Calculated properties

At the HSE06 level, ordered PtS0.2Se0.8Te in No. 156 shows an electronic density of states near the Fermi level (within about 0.4 eV) of 0.289 states/eV per atom. At the r2SCAN+rVV10 level, a 2D slab of ordered CoTeCl0.5Br0.5 in No. 25 (1 layer) shows a cleaving energy of 0.3 J m-2. According to optB88-vdW, the (10-10) surface of BaCa3Pd in P63/mmc (14.1 Å film) (remark: doubtful: it includes the strain energy of another functional's geometry) has a surface energy per unit area of 0.4 J m-2. According to HISS, a Hf atom occupying a Sc lattice site (Hf_Sc) in Sc3C2 in No. 167 (1 in 18) (remark: doubtful: the cells may differ in a second way, such as a distortion that only some of them made, so their differences needn't come from the stated change) has an electronic density of states near the Fermi level (within about 0.4 eV) of 0.321 states/eV per atom. At the HSE06 level, a neutral Mg-on-Pb antisite defect (Mg_Pb) (site 1 of 2) in Pb4MgSe5 in No. 12 (30-atom cell, from the pure elements) shows an energy of formation of -1.4 eV. At the HISS level, ordered CdS0.6Te0.4(100) in No. 44 (4.3 Å film) shows an ionization potential of 6.6 eV. At the PBEsol level, In5Bi in R32 shows a lowest q = 0 optical phonon frequency ν_opt (minus sign if imaginary) of 17.43 1/cm. At the r2SCAN+D3(BJ) level, IrCs2FCl5(100) in No. 107 (10.7 Å film) shows a surface energy per unit area of 0.2 J m-2. At the r2SCAN level, Cu3Sr5 in No. 69 shows a lattice parameter along the a axis of 11.51 angstrom, a b-axis lattice constant of 11.51 angstrom and a length of lattice vector c of 15.95 angstrom. According to r2SCAN, a Hf atom occupying a Zr lattice site (Hf_Zr) in BiZrSc in No. 139 (1 in 10) has a lattice parameter along the a axis of 4.235 angstrom, a length of lattice vector c of 16.20 angstrom, a ⟨d⟩ from the doped site to its 12 NNs of 3.200 angstrom and a change in cell volume per atom of -0.110 %. According to PBEsol, VTlK2Se4(001) in No. 121 (7.6 Å film) has an electron affinity (EA) of 4.1 eV. At the r2SCAN+SOC level, Ti5Te4(101) in No. 87 (13.8 Å film) shows a WF of 3.7 eV. At the PBEsol level, AlMoTi2 in No. 123 shows a c13 of 99.73 GPa, a c33 of 210.6 GPa, a c44 of 53.17 GPa, a Voigt-Reuss-Hill Poisson ratio ν_VRH of 0.314, a polycrystalline longitudinal elastic wave velocity vl of 6.280 km s⁻¹ and an aggregate shear-wave velocity VS of 3.270 km s⁻¹. At the PET-OMat-S (machine-learned potential) level, RuCaB in No. 129 shows a formation enthalpy of -0.3 eV per atom. According to PBEsol, a neutral vacancy on the Ni sublattice (V_Ni) in In4AgNi in No. 123 (24-atom cell) has an electronic density of states near the Fermi level (within about 0.4 eV) of 0.413 states/eV per atom. According to PBEsol+DMFT, SnMnMg in No. 129 has a largest persistent d-electron local moment in the paramagnet of 3.458 μ_B and a largest instantaneous d-shell magnetic moment of 3.608 μ_B. According to LDA, a neutral vacancy on the Si sublattice (V_Si) in Al2LaSi2 in No. 164 (45-atom cell) has an electronic density of states near the Fermi level (within about 0.4 eV) of 0.386 states/eV per atom. According to PBEsol, a Si atom occupying an O lattice site (Si_O) (site 1 of 5) in triclinic CaGe2O5 (1 in 20) has a ΔE_sub of 5.2 eV. According to PBEsol, Fe substituting for Ti (14-fold site) in HfTi4N in P-1 (1 in 24) has an electronic density of states near the Fermi level (within about 0.4 eV) of 0.979 states/eV per atom and a spin polarization P close to the Fermi level of -0.08 %. At the r2SCAN+D3(BJ)+SOC level, Hf4CN3(110) in No. 123 (9.1 Å film) shows an electronic density of states near the Fermi level (within about 0.2 eV) of 0.264 states/eV per atom. At the MVS level, a neutral vacancy on the Te sublattice (V_Te) (next to 1 Ag and 3 Ga) in GaAgTe2 in No. 160 (28-atom cell) shows an electronic density of states near the Fermi level (within about 0.4 eV) of 0.412 states/eV per atom. At the r2SCAN level, the (001) surface of W2Cr in Cmcm (6.5 Å film) shows a surface energy per unit area of 3.5 J m-2. According to PET-MAD-S 1.6 (machine-learned potential), Cd3ZnY2Mg in No. 8 has an aggregate shear-wave velocity VS of 2.014 km s⁻¹ and a ΘD (elastic) of 235.4 K. At the PBEsol level, MoRhO5 in No. 51 shows an electronic density of states near the Fermi level (within about 0.4 eV) of 0.357 states/eV per atom, a spin polarization P close to the Fermi level of 8.29 % and a highest spin moment of any atom of 0.156 μ_B. According to HISS+SOC, CdSbO2Cl(010) in No. 11 (6.0 Å film) (remark: doubtful: it includes the strain energy of another functional's geometry) has a surface energy per unit area of 0.5 J m-2. According to N12, a (11-20)-cut slab of SnPbTe2 (about 9 Å thick ({110} on the underlying cubic axes), with Se for the outermost Te) has an ionization potential of 4.3 eV. At the PBEsol+D3(BJ) level, a Sb atom occupying a Sn lattice site (Sb_Sn) (6-fold site) in Sn2CaO4 in No. 74 (1 in 8) shows a calculated largest spacing between adjacent energy levels near the Fermi level of 0.556 eV and a calculated E_LUMO − E_HOMO of 0.000 eV. At the r2SCAN level, the (10-10) surface of Sc2S3 in R-3c (7.4 Å film) shows an ionization potential of 6.6 eV. According to PBEsol, a neutral Ru vacancy (site 2 of 3) in WMoRu4Ir2 in Amm2 (32-atom cell, from the pure elements) has an energy of formation of 3.0 eV. According to SOGGA, the (0001) surface of Co3Ga2Al2 in R-3m (19.2 Å film) has a surface energy per unit area of 1.7 J m-2. At the r2SCAN level, Ba2CaPbTi4O12 in Fmm2 shows a mh* (harmonic average over directions) of 1.783 m₀. At the HSE06+D3(BJ) level, a neutral vacancy on the S sublattice (V_S) (site 1 of 6) in Pt3Nb2S6Se4 in No. 156 (45-atom cell, from the pure elements) (remark: doubtful: it includes the strain energy of another functional's geometry) shows an energy of formation of 2.1 eV.